Calculated properties

When ordered Rb<sub>0.5</sub>K<sub>0.5</sub>HgCl<sub>3</sub> in C2/c is calculated with r2SCAN+rVV10, the number of electrons in occupied 3p states per Cl atom is 5.6 and the occupied Cl 3p band center relative to the valence band maximum is -1.18 eV.
We ran DFT-r2SCAN on SrCuZnAl in R3m and found that its λ at the reflectance dip is 400 nm and its dip reflectance is 35 %.